Simulation summary

BC2N (R3m) by r2SCAN -> net moment 0.00 μB/atom
NaMgAs (P4/nmm, #129) by PBE -> net moment 0.00 μB/atom
HfPtAl (P6₃/mmc, #194) by r2SCAN -> net moment 0.12 μB/atom
TaMoCN (Pmm2, #25) by r²SCAN+rVV10 -> net moment 0.00 μB/atom
Na2O2·2H2O (C2/m) by r²SCAN+rVV10 -> net moment 0.00 μB/atom
RbLuTiO₄ (P4/nmm, #129) by PBE -> net moment 0.00 μB/atom
H2PO2Cl (P1) by r²SCAN+D4 -> net moment 0.00 μB/atom
Cs4IrO4 (C2/m) by r2SCAN -> net moment 0.00 μB/atom
K₃O(NO₂) (Pmm2, #25) by r²SCAN+rVV10 -> net moment 0.00 μB/atom
SrBeSbH (P3m1, #156) by r2SCAN -> net moment 0.00 μB/atom
CaAg₂Fe₂S₅ (Cmc2₁, #36) by r2SCAN -> net moment 0.00 μB/atom
Fe2WN3 (P-6m2) by r2SCAN -> net moment 0.00 μB/atom
Ba2CoF6 (I4/mmm) by r²SCAN+U -> net moment 0.00 μB/atom
Fe2Se3S (P21) by r2SCAN -> net moment 0.00 μB/atom
natisite-type Li₂VSiO₅ by r2SCAN -> net moment 0.11 μB/atom
Cs₂Ag₂HfTe₄ (P4₂/mcm, #132) by PBE -> net moment 0.00 μB/atom
Pd₃Pt₂In₆ (P4/mmm, #123) by PBE -> net moment 0.00 μB/atom
CoTeBr (P3m1, #156) by PBE -> net moment 0.00 μB/atom
CaPt3BeGe (P-6m2) by r2SCAN -> net moment 0.00 μB/atom
CsPO₃ (Pnma, #62) by r²SCAN+rVV10 -> net moment 0.00 μB/atom
Cr3O5 (P-1) by r²SCAN+U -> net moment 0.00 μB/atom
Y₂NiFeO₆ (P2₁/c, #14) by r2SCAN -> net moment 0.00 μB/atom
Ti₄MoC₅ (I4/m, #87) by r2SCAN -> net moment 0.00 μB/atom
Mn2FeCrO6 (R3) by r2SCAN -> net moment 0.00 μB/atom